DFT results

Crystal; Symmetry; Method; Remark; Result; lab value
CuHg2AlS4; I-42m; PBEsol; without LO-TO splitting; highest optical phonon frequency at Γ 407 cm⁻¹; -
orthorhombic VRh2Pt; Ama2, No. 40; r²SCAN; -; V/N 13.8 Å3/atom; -
monoclinic calcium pyrophosphate; C2/m, No. 12; HSE06+BSE; -; refractive index at 589 nm including excitonic effects 1.729; Ca2P2O7 (phase not stated): refractive index = 1.585 (at 589 nm)
tetragonal PtAu2In; I-4m2, No. 119; PBEsol; -; formation energy per atom -0.20 eV/atom; -
trigonal KPbTlBr6; P312, No. 149; r²SCAN; -; V/N 38.2 Å3/atom; -
Sn2GeSi5; P3m1; r²SCAN; -; V/N 23.9 Å3/atom; -
In3GaAlSb5; R3m; PBEsol; -; bulk modulus B 46 GPa; -
Sc2ZrInN; P4/mmm; HSE06; -; V/N 17.7 Å3/atom; -
tetragonal TaRh; P4/nmm, No. 129; PBEsol; -; "electronic DOS in a window of about ±0.2 eV centered on the Fermi energy 0.824 states/eV per atom; mean carrier speed at the Fermi energy 3.458 10⁵ m/s; polarization-averaged intraband plasma energy 5.656 eV; basal-plane Drude plasma energy ħω_p 6.364 eV; Drude plasma energy ħω_p along the c axis 3.869 eV; (ρλ)_avg over directions 7.894 10⁻¹⁶ Ω m²"; -
Pb2HgSnTe4; P4mm; PBEsol; -; computed bandgap 0.00 eV; -
hexagonal HfZrTiN3; P-6m2, No. 187; PET-MAD-S 1.6 (machine-learned potential); -; "VRH shear modulus G 178.1 GPa; Young's modulus E in the Hill approximation 429.0 GPa; C11 493.5 GPa; C12 109.6 GPa; C13 101.9 GPa; C33 567.8 GPa"; -
tetragonal RuZn2; P4/mmm, No. 123; MACE-MPA-0 (machine-learned potential); -; V/N 17.2 Å3/atom; -
rhombohedral ordered Mg0.8Zn0.2O; R-3m, No. 166; PBEsol; -; V/N 9.4 Å3/atom; -
orthorhombic NaLi2Se8S; Imm2, No. 44; HSE06; -; computed bandgap 0.00 eV; -
rhombohedral ordered Cd0.75Mg0.25Se; R3m, No. 160; r²SCAN; -; lowest optical phonon frequency at Γ (imaginary shown as negative) 28.51 cm⁻¹; -
tetragonal Na2GeMoN4; I-4, No. 82; optB88-vdW; doubtful: it includes the strain energy of another functional's geometry; formation energy per atom -0.60 eV/atom; -